[BEEF-vdW, on RPBE's structures] Cu4Be(11-2) surface (P21/m), slab: large: Cl adsorption energy (BEEF-vdW) = -1.25 eV, OH adsorption energy (BEEF-vdW) = -1.17 eV, chlorine adsorption energy minus OH adsorption energy calculated with the BEEF-vdW functional = -0.08 eV
[DFT (r2SCAN)] BiPtTe (P3m1): formation enthalpy = -0.36 eV per atom
[DFT (r2SCAN)] Nb2Si3Te (P4mm): shear modulus μ = 107 GPa, Young's modulus E = 255 GPa
[DFT (r2SCAN)] Sc2MgC (P3m1) (remark: the magnetic order is undecided): magnetization M = 0.04 μ_B/atom
[r²SCAN+rVV10] Ca2Y2O5(0001) surface (P63mc): surface energy = 0.47 J m⁻²
[DFT (r2SCAN)] InAl2P3(021) surface (Cc): surface energy = 1.11 J m⁻²
[DFT (r2SCAN)] Ni3Cu (I4/mmm): density ρ = 9.31 g/cc, energy relative to competing phases = 41 meV atom⁻¹, atomization energy per atom = 4.41 eV per atom, total density of states (TDOS) at EF = 0.83 per eV per atom
[r²SCAN+rVV10] LaBi6SbS12 (P21/m): theoretical VBM–CBM gap = 1.20 eV
[HSEsol] K2AlH5 (P4/mmm): theoretical VBM–CBM gap = 3.15 eV
[DFT (r2SCAN)] Ta3Se4 (P63/m): bulk modulus B = 83 GPa
[DFT (r2SCAN)] Li2YCuP2 (P3m1): density ρ = 4.14 g/cc, energy relative to competing phases = 1 meV atom⁻¹, atomization energy per atom = 4.04 eV per atom
[DFT (r2SCAN)] LiV6O7 (R-3): formation enthalpy = -2.34 eV per atom